First-principles data

r²SCAN+rVV10 run on dried a-SiO2 with strained, exposed Si sites and 1.4 free OH/nm², reaction Hf(NMe2)4 → HfC4H12N2* + C2H6N* + C2H6N* (Hf(NMe2)4 = tetrakis(dimethylamido)hafnium) at a full inhibitor layer of butanethiol (bound by BuSH → C4H9S* + H*; 0.7 per nm²), 1.45 nm² surface unit cell (remark: not checked against measurements; one patch of a glass that a learned potential made; the slab has a lower form) finished: energy change of reaction from isolated reactants to adsorbed products = -2.04 eV
RPBE run on Ta [No. 229], lattice vacancy (V_Ta), in the lowest-energy configuration along its migration path (remark: the same calculation in PBEsol missed its lab check) finished: isotropic elastic dipole (positive for lattice expansion) = -9.4 eV
optB88-vdW//rev-vdW-DF2 run on H2(ads) + F(ads) → HF(ads) + H(ads) on Al-terminated Al3Ta(110) (remark: not checked against measurements) finished: reaction energy at infinite separation of the adsorbed species = 1.60 eV
RPBE run on a 6-atom Pt cluster on bare β-Mo2N(001), lowest form found, unreacted with the surface (remark: the same calculation in r2SCAN+rVV10 missed its lab check; a cluster changed between flat and heaped in this method) finished: energy gain per atom on clustering of isolated adatoms (positive if clustering is favourable) = -0.14 eV, adatom detachment energy (one atom, final state an isolated adatom) = -0.31 eV, E/atom above the bulk metal = -0.16 eV, Eb = (E_slab + n E_atom − E_cluster/slab)/n = 4.99 eV
LDA + Landauer transport run on Mn at the [0001]-tilt Σ7 (21-30) symmetric grain boundary in hcp Ru, substituted for Ru, areal solute concentration 3.28 atoms/nm² (remark: the same calculation in r2SCAN missed its lab check on pure metals' clean boundaries; what a magnetic solute adds depends strongly on the functional; may not be converged) finished: RA_doped − RA_clean = 0.141 fΩ m², specific resistance = 0.715 fΩ m², ⟨R⟩, average electron reflection probability = 51.1 %, area-normalised Landauer conductance, G/A = 0.7156 ×10¹⁵ S/m²
LAK on r²SCAN geometries run on GaN (P63mc) with Ge on 6.25% of the Ga sites (2.7×10²¹ cm⁻³), periodic array of neutral dopants, at the undoped r2SCAN lattice, no spin-orbit coupling (remark: not checked against measurements) finished: VBM energy of the doped crystal relative to the pristine VBM, after alignment at the host cores = -0.074 eV, unfolded weight at the valence band edge Ev = 91 %, fraction of the valence band edge state on germanium = 0.3 %, EC(doped) − EC(undoped) with the host cores aligned = -0.275 eV, unfolded spectral weight of the conduction band minimum = 95 %, Ge share of the CB edge = 7.2 %
ωB97M-V/SMD//B3LYP-D4 with no outer waters run on [MoOCl2(OH)(H2O)2] in aqueous solution, distorted octahedron, spin multiplicity 2 finished: ε_HOMO = -9.289 eV, E_LUMO (possibly a diffuse state) = -0.820 eV, solvation energy from a continuum solvent model = -124.8 kJ mol⁻¹, molecular dipole moment = 12.56 D
PBEsol (partly with r²SCAN force constants) + T-matrix and Boltzmann transport run on 4H-CSi, Cu interstitial (Cu_i), 4H, q = +1, without phonon-carrier scattering, n_def = 1×10²⁰ cm⁻³ (remark: the same calculation in r2SCAN missed its lab check on dopants that give free carriers; the defect's scattering is probably a little low; from a small supercell, whose images affect the defect strongly) finished: κL (⊥ c, 300 K) = 180 W/m-K, lattice contribution to the thermal conductivity in the c direction at 300 K = 158 W/m-K